First-principles data

When an In atom (bonded to 5 O; 3.88 Å from the defect) at an O vacancy (charge 0; the missing O was bonded to 1 Ga and 3 Zn; nearest metals Zn at 1.7 Å, Zn at 1.8 Å, Ga at 1.8 Å, Zn at 2.6 Å and In at 3.4 Å) in amorphous InGaZnO4 is calculated with HSE06 on r2SCAN geometries (remark: such values missed their lab check, which had only other elements; a learned potential made the glass), the ¹¹⁵In NQCC (C_Q) is 271 MHz. When the ligand transfer O* + NbF5 → O-NbF4* + F*, which hands F to a top Hf atom (originally bonded to 6 O) on clean monoclinic HfO2(-111) surface (1.31 nm² cell) is calculated with rev-vdW-DF2//r2SCAN+rVV10 (remark: not checked against measurements; a higher saddle may lie on the way), the activation energy E_a, referenced to the adsorbed state is 0.45 eV, the ΔE_TS (relative to the separated reactants) is -2.50 eV and the reverse activation energy is 0.33 eV. When the reaction O-H* + AlMe2(OiPr) → O-AlMe(OiPr)* + CH4 (AlMe2(OiPr) = isopropoxodimethylaluminium) on methylated amorphous SiO2 (a model of SiOCH), with 2.8 Si-CH3 and 1.4 OH per nm² (1.45 nm² cell) is calculated with r2SCAN+rVV10 (remark: not checked against measurements; one patch of a glass that a learned potential made; the slab may have a lower form), the ΔE, separated reactants → adsorbed products is -2.47 eV, the overall energy change of reaction from isolated reactants to isolated products is -2.27 eV and the energy of desorption of the volatile product is 0.20 eV. When the reaction Zr(NMe2)4 → Zr(NMe2)3* + NMe2* (Zr(NMe2)4 = tetrakis(dimethylamido)zirconium) on bare (0001) face of ruthenium (1.01 nm² cell) is calculated with RPBE//r2SCAN+rVV10 (remark: not checked against measurements), the ΔE, separated reactants → adsorbed products is 0.25 eV. When a single Ru adatom on the Mo(110) surface alloy with 25 at.% Ta in the outermost layer is calculated with r2SCAN+rVV10 (remark: the added element's arrangement is assumed), the closest Mo separation at the diffusion saddle point (lowest-barrier hop) is 2.29 Å, the saddle-point height over the outermost atom of the clean surface, lowest-energy hopping path is 1.80 Å, the net Bader charge at the saddle point of the lowest-energy hopping path is -0.65 e and the adatom spin moment magnitude (Hirshfeld) at the lowest-barrier hopping saddle point is 0.00 μ_B. We ran ωB97X-D3(BJ) on gaseous Sn(allyl)⁻ (triplet, rearranged, anion of: (allyl)tin) and found that its smallest Sn–C separation is 2.291 Å. We ran HSE06 hybrid DFT on the complex formed by carbon at a substitutional site and an interstitial cobalt atom in silicon (charge 0, spin 1/2, about C2v symmetry, nucleus: Si with 4 Si at 2.35 to 2.46 Å and 1 Co at 2.66 Å, 2.66 Å from the atom with the most spin, mean of 4 alike) (remark: rough, as it's sensitive to the k-mesh; the isotropic part lacks core polarization) and found that its Si-29 contact hyperfine constant is -7.08 MHz and its anisotropic HF interaction constant b for ²⁹Si (defined by A∥ = a + 2b) is 1.91 MHz. When the elementary step CHNH* + * → CNH* + H* on C54-TiSi2(111) with Si termination is calculated with harmonic transition-state theory on r2SCAN+rVV10//rev-vdW-DF2 (remark: the same calculation in rev-vdW-DF2 missed its lab check on barriers), the log₁₀ of the forward rate constant k_f (s⁻¹) at 200 °C is -2.2, the log₁₀ of the forward rate constant k_f (s⁻¹) at 300 °C is 0.5 and the log₁₀ of the forward rate constant k_f (s⁻¹) at 400 °C is 2.4.